transition-state theory with Eckart tunneling on ωB97M-V//ωB97X-D3(BJ) gives the gas-phase reaction MoH2Cp2 + Si(NH2)(OSiH3)3 → MoH(NHSi(OSiH3)3)Cp2 + H2 (second reactant: a molecular model of an amino group on oxide; surface modeled: silicon oxynitride) (remark: not checked against measurements) a log10 k_HPL at 100 °C (k in cm³/molecule/s) of -49.8, a log10 k_HPL at 200 °C (k in cm³/molecule/s) of -43.0, a log10 k_HPL at 300 °C (k in cm³/molecule/s) of -38.5 and a log10 k_HPL at 400 °C (k in cm³/molecule/s) of -35.3. transition-state theory with Eckart tunneling on ωB97M-V//ωB97X-D3(BJ) gives the gas-phase protolysis TaBr3F2 + HF → TaBr2F3 + HBr (remark: this method missed its lab check on rates) a log10 k_HPL at 100 °C (k in cm³/molecule/s) of -12.3, a log10 k_HPL at 200 °C (k in cm³/molecule/s) of -12.4, a log10 k_HPL at 300 °C (k in cm³/molecule/s) of -12.5 and a log10 k_HPL at 400 °C (k in cm³/molecule/s) of -12.5. transition-state theory with Eckart tunneling on r2SCAN-D4//ωB97X-D3(BJ) predicts that the gas-phase ligand exchange ScBr3 + SiCl(CH3)3 → ScBr2Cl + SiBr(CH3)3 (remark: not checked against measurements; overstated, as the saddle lies below the reactants) has a log10 k_HPL at 100 °C (k in cm³/molecule/s) of -15.4, a log10 k_HPL at 200 °C (k in cm³/molecule/s) of -15.4, a log10 k_HPL at 300 °C (k in cm³/molecule/s) of -15.4 and a log10 k_HPL at 400 °C (k in cm³/molecule/s) of -15.3. transition-state theory with Eckart tunneling on PBE0-D3(BJ)//ωB97X-D3(BJ) (ωB97X-V for some structures) predicts that the gas-phase abstraction reaction Ru(C4H6)(PhEt) + O → Ru(cyclo[C(CHCH3)CHCHCHCHCH])(CH2CHCHCH2) + OH (PhEt: ethylbenzene) (remark: not checked against measurements; in ωB97M-V at 300 °C it's limited by collisions, so only an upper bound; overstated, as the saddle lies below the reactants; the pair may be trapped as a complex) has a log10 k_HPL at 100 °C (k in cm³/molecule/s) of -9.2, a log10 k_HPL at 200 °C (k in cm³/molecule/s) of -9.2, a log10 k_HPL at 300 °C (k in cm³/molecule/s) of -9.2 and a log10 k_HPL at 400 °C (k in cm³/molecule/s) of -9.1. transition-state theory with Eckart tunneling on PW6B95-D3(BJ)//ωB97X-D3(BJ) predicts that the gas-phase reaction TiCl4 + HBr → TiBrCl3 + HCl (remark: the same calculation in ωB97M-V missed its lab check on rates) has a log10 k_HPL at 100 °C (k in cm³/molecule/s) of -20.1, a log10 k_HPL at 200 °C (k in cm³/molecule/s) of -18.4, a log10 k_HPL at 300 °C (k in cm³/molecule/s) of -17.3 and a log10 k_HPL at 400 °C (k in cm³/molecule/s) of -16.5. transition-state theory with Eckart tunneling on PW6B95-D3(BJ)//ωB97X-D3(BJ) (ωB97X-V for some structures) gives the gas-phase silylation Ni(tmeda)Cl2 + SiHCl3 → Ni(SiCl3)(tmeda)Cl + HCl (tmeda: tetramethylethylenediamine) (remark: not checked against measurements) a log10 k_HPL at 100 °C (k in cm³/molecule/s) of -31.9, a log10 k_HPL at 200 °C (k in cm³/molecule/s) of -28.5, a log10 k_HPL at 300 °C (k in cm³/molecule/s) of -26.2 and a log10 k_HPL at 400 °C (k in cm³/molecule/s) of -24.6. transition-state theory with Eckart tunneling on CCSD(T)//ωB97X-D3(BJ) gives the gas-phase reaction between OsO4 and CH3OH yielding the addition product OsO3(CH3O)(OH) (remark: not checked against measurements; may be far slower at low pressure; its basis overbinds saddles with such heavy atoms, so the barrier is probably too low) a log10 k_HPL at 100 °C (k in cm³/molecule/s) of -27.2, a log10 k_HPL at 200 °C (k in cm³/molecule/s) of -24.4, a log10 k_HPL at 300 °C (k in cm³/molecule/s) of -22.5 and a log10 k_HPL at 400 °C (k in cm³/molecule/s) of -21.1. transition-state theory with Eckart tunneling on r2SCAN-D4//ωB97X-D3(BJ) predicts that the gas-phase silylation WH2Cp2 + Si2Cl6 → WH(SiCl3)Cp2 + SiHCl3 (remark: not checked against measurements; part of the path wasn't followed, so the barrier may be higher) has a log10 k_HPL at 100 °C (k in cm³/molecule/s) of -28.0, a log10 k_HPL at 200 °C (k in cm³/molecule/s) of -25.5, a log10 k_HPL at 300 °C (k in cm³/molecule/s) of -23.8 and a log10 k_HPL at 400 °C (k in cm³/molecule/s) of -22.7. transition-state theory with Eckart tunneling on PBE0-D3(BJ)//ωB97X-D3(BJ) predicts that the homogeneous gas reaction in which RuCl2(CO)2 oxidatively adds H2O to afford RuH(OH)Cl2(CO)2 (remark: the same calculation in ωB97M-V missed its lab check on rates; may be far slower at low pressure; the pair may be trapped as a complex) has a log10 k_HPL at 100 °C (k in cm³/molecule/s) of -32.0, a log10 k_HPL at 200 °C (k in cm³/molecule/s) of -28.1, a log10 k_HPL at 300 °C (k in cm³/molecule/s) of -25.5 and a log10 k_HPL at 400 °C (k in cm³/molecule/s) of -23.6. transition-state theory with Eckart tunneling on PW6B95-D3(BJ)//ωB97X-D3(BJ) predicts that the O-transfer channel of the gas-phase IrCl(CO)2 + N2O reaction leading to IrOCl(CO)2 + N2 (remark: the same calculation in ωB97M-V missed its lab check on rates; part of the path wasn't followed, so the barrier may be higher; needs a change of spin, so may be far slower; strong spin-orbit coupling is left out; a far lower saddle may exist) has a singlet-channel log₁₀[k∞(100 °C)/(cm³ molecule⁻¹ s⁻¹)] of -27.1, a singlet-channel log₁₀[k∞(200 °C)/(cm³ molecule⁻¹ s⁻¹)] of -24.1, a singlet-channel log₁₀[k∞(300 °C)/(cm³ molecule⁻¹ s⁻¹)] of -22.1 and a singlet-channel log₁₀[k∞(400 °C)/(cm³ molecule⁻¹ s⁻¹)] of -20.6. transition-state theory with Eckart tunneling on CCSD(T)//ωB97X-D3(BJ) predicts that the protolysis VOCl3 + CH3CH(CH3)OH → VO(CH3CH(CH3)O)Cl2 + HCl (gas phase) (remark: the same calculation in ωB97M-V missed its lab check on rates; its basis overbinds saddles with such heavy atoms, so the barrier is probably too low) has a log10 k_HPL at 100 °C (k in cm³/molecule/s) of -19.2, a log10 k_HPL at 200 °C (k in cm³/molecule/s) of -18.4, a log10 k_HPL at 300 °C (k in cm³/molecule/s) of -17.9 and a log10 k_HPL at 400 °C (k in cm³/molecule/s) of -17.4. transition-state theory with Eckart tunneling on CCSD(T)//ωB97X-D3(BJ) gives the gas-phase reaction SiBr3Cl + HCl → SiBr2Cl2 + HBr (remark: the same calculation in ωB97M-V missed its lab check on rates; its basis overbinds saddles with such heavy atoms, so the barrier is probably too low) a log10 k_HPL at 100 °C (k in cm³/molecule/s) of -37.8, a log10 k_HPL at 200 °C (k in cm³/molecule/s) of -32.6, a log10 k_HPL at 300 °C (k in cm³/molecule/s) of -29.2 and a log10 k_HPL at 400 °C (k in cm³/molecule/s) of -26.7.